compound, symmetry, system, theory, remark, result
InTe, -, "sheet, two layers, turned 180°, Te over In", PBE+D3(BJ), -, electron affinity (EA) 4.11 eV
nickel gallium germanide (Ni6GaGe), P4/mmm, 1 + 1 superlattice, PBE, doubtful, average DOS within approximately ±0.4 eV of the Fermi level 0.761 states/eV per atom; spin polarisation of the electronic states near the Fermi level -25.20 %
MoSe2, -, "sheet, two layers, turned 180°, Se over Se", PBE+SOC, -, E_vac − E_VBM 5.25 eV
BiSbSeTe2, -, isolated sheet, r2SCAN+rVV10, doubtful, electron affinity (EA) 4.29 eV
MnCoNi, I4mm, -, PBEsol, doubtful, atomic volume 10.1 Å^3/atom
AlGa3P2SbAs, Cm, 1 + 1 superlattice, PBE, -, atomic volume 23.6 Å^3/atom
tungsten oxide (WO2), -, "isolated sheet, two layers, turned 180°, O over a hollow", PBE, -, electron affinity (EA) 5.10 eV
B4N2AsP, R3m, 1 + 1 superlattice, PET-OMat-S (machine-learned potential), -, bulk elastic modulus 193 GPa
AlGaScBP4, P1, 2 + 2 superlattice, RPBE, -, calculated energy gap 0.95 eV
In2AlGaP2As2, P1, 2 + 2 superlattice, PBE, -, harmonic average of the effective mass of holes over crystal directions 0.104 m_e
Au6Rb2P2IBr, P3m1, 1 + 1 superlattice, AM05, -, E_form -0.21 eV per atom
Sc-Ta-Au-Ag compound Sc2Ta2AuAg, Cm, -, PBE, -, atomic volume 19.3 Å^3/atom
Co2GeSi, Pmn2_1, -, PBE, -, average DOS within approximately ±0.4 eV of the Fermi level 0.571 states/eV per atom; spin polarisation of the electronic states near the Fermi level -20.04 %; largest local spin magnetic moment μ_spin 0.368 μ_B
ScSbSeTe2, -, "isolated sheet, two layers, parallel, Se over Sc", PBE+D3(BJ), -, cell parameter a 4.085 Å; mean nearest-neighbour distance 2.846 Å; vertical height h between the lowest and highest atoms 17.03 Å; center-to-center interlayer distance 10.03 Å
PtS2, -, "sheet, two layers, turned 180°, S over S", HSE06@PBE, -, electron affinity (EA) 4.47 eV
Ga2SeS, -, "isolated sheet, two layers, turned 180°, Se over S", PBE+D3(BJ), -, cell parameter a 3.688 Å; mean nearest-neighbour distance 2.419 Å; vertical height h between the lowest and highest atoms 13.23 Å; center-to-center interlayer distance 8.483 Å
Ti2NbVSi3Pd, Pmm2, 1 + 1 superlattice, PBEsol, -, average DOS within approximately ±0.4 eV of the Fermi level 0.676 states/eV per atom
Co2Rh2Ru2TiTa, Pmmm, 2 + 2 superlattice, PBEsol, -, calculated density 11.92 g/cm^3; mean nearest-neighbour distance 2.628 Å; cell parameter a 3.693 Å; b 3.773 Å; c 15.09 Å; average distance from Ta to its 12 nearest neighbors 2.661 Å
HfSTe, C2/m, -, r2SCAN+D3(BJ), -, calculated density 6.898 g/cm^3; mean nearest-neighbour distance 2.646 Å; cell parameter a 14.35 Å; b 3.755 Å; c 6.524 Å; interaxial angle β in the conventional cell 112.1 °
iridium oxide (IrO2), -, "isolated sheet, two layers, parallel, O over O", LDA, -, workfunction 6.60 eV
Th2P2SeS, P4mm, 1 + 1 superlattice, PBEsol, -, calculated energy gap 0.00 eV
TlYbSSe, R3m, -, PBEsol+D3(BJ), doubtful: it includes the strain energy of another functional's geometry, E_form -1.13 eV per atom
Ir-Ni-Cu compound IrNi2Cu3, P3m1, -, r2SCAN, doubtful: it includes the strain energy of another functional's geometry, E_form 0.09 eV per atom
zinc indium sulfide (ZnIn2S4), -, isolated sheet, PBEsol, doubtful: it includes the strain energy of another functional's geometry, E_form -0.57 eV per atom
BiSbSe2Te, -, "isolated sheet, two layers, turned 180°, Se over Te", PBE+D3(BJ), -, interlayer binding energy of the bilayer 0.389 J m-2
scandium mercury indium carbide (ScHgInC2), P-4m2, -, MACE-MPA-0 (machine-learned potential), -, highest Gamma-point phonon wavenumber of the calculated cell 379.7 1/cm
BaSrZr2O6, Fm-3m, -, PBEsol, -, calculated density 5.793 g/cm^3; mean nearest-neighbour distance 2.254 Å; cell parameter a 8.326 Å; average distance from Zr to its 6 nearest neighbors 2.082 Å
hafnium molybdenum tungsten nitride (Hf2MoWN4), P-6m2, 1 + 1 superlattice, r2SCAN, -, average DOS within approximately ±0.4 eV of the Fermi level 0.429 states/eV per atom
Na-Zn-Al compound Na6ZnAl2, C2/m, -, PBEsol, -, average DOS within approximately ±0.4 eV of the Fermi level 0.460 states/eV per atom
CrPI, -, "sheet, two layers, parallel, P over Cr", LDA, -, net spin moment 0.65 μB/atom
AlGa3N2SbP, Pm, 2 + 2 superlattice, MACE-MPA-0 (machine-learned potential), -, E_form -0.24 eV per atom
ZrHfCN, C2/m, 1 + 1 superlattice, r2SCAN, -, atomic volume 12.3 Å^3/atom